Computed values

Within r2SCAN-D4//ωB97X-D3(BJ), the vapor-phase elimination of atomic H from CHBrI2 to give CBrI2 (remark: not checked against measurements) is found to have a ΔE_diss(0 K) of 3.66 eV.

Within CCSD(T)//ωB97X-D3(BJ), the vapor-phase elimination of atomic H from HOBr to give BrO (remark: not checked against measurements) is found to have a ΔE_diss(0 K) of 4.13 eV.

the gas-phase dissociation Si(OH)(OtBu)2 → Si(OH)(OtBu) + OtBu was studied in ωB97M-V//ωB97X-D3(BJ) (remark: not checked against measurements), where its ΔE_diss(0 K) equals 2.76 eV.

Within r2SCAN-D4//ωB97X-D3(BJ), the gas-phase dissociation Ir(EtCp)(CO)2 → Ir(EtCp)(CO) + CO (remark: not checked against measurements; a ground state's spin is unsure) is found to have a ΔE_diss(0 K) of 3.10 eV.

the gas-phase dissociation SiCl(NMe2)2 → Si(NMe2)2 + Cl was studied in ωB97M-V//ωB97X-D3(BJ) (remark: not checked against measurements), where its ΔE_diss(0 K) equals 2.80 eV.

vapor-phase Al(CF3)2 splitting into neutral Al(CF3) and CF3 fragments was studied in CCSD(T)//ωB97X-D3(BJ) (remark: not checked against measurements), where its ΔE_diss(0 K) equals 1.56 eV.

Within B2GP-PLYP-D3(BJ)//ωB97X-D3(BJ), the gas-phase dissociation BMe2Cl → BMe2 + Cl (remark: not checked against measurements) is found to have a ΔE_diss(0 K) of 5.28 eV.

Within CCSD(T)//ωB97X-D3(BJ), the gas-phase dissociation PFBr → PF + Br (remark: not checked against measurements) is found to have a ΔE_diss(0 K) of 2.75 eV.

Within r2SCAN-D4//ωB97X-D3(BJ), the gas-phase dissociation AlCl2(NHtBu) → AlCl(NHtBu) + Cl (remark: not checked against measurements) is found to have a ΔE_diss(0 K) of 4.96 eV.

the gas-phase dissociation Ga(OEt)3 → Ga(OEt)2 + OEt was studied in ωB97M-V//ωB97X-D3(BJ) (remark: not checked against measurements; a structure keeps a stray imaginary mode), where its ΔE_diss(0 K) equals 3.69 eV.

Within B2GP-PLYP-D3(BJ)//ωB97X-D3(BJ), the gas-phase dissociation Si(OH)2(OEt)2 → Si(OH)(OEt)2 + OH (remark: not checked against measurements) is found to have a ΔE_diss(0 K) of 5.83 eV.

vapor-phase OAc splitting into neutral CO2 and CH3 fragments (parent molecule: the neutral radical of the acetato ligand) was studied in ωB97M-V//ωB97X-D3(BJ) (remark: not checked against measurements), where its ΔE_diss(0 K) equals -0.61 eV.